DFT results

SiH₂I₂ on fluorinated α-Al₂O₃(0001) with 15.3 bridging F/nm², undissociated, 0.73 molecules/nm² | r2SCAN+rVV10 | shortest nonbonded distance from adsorbate I to surface Al 4.19 Å | largest change in I-Si bond length on adsorption 0.004 Å | largest change in Si-H bond length on adsorption -0.001 Å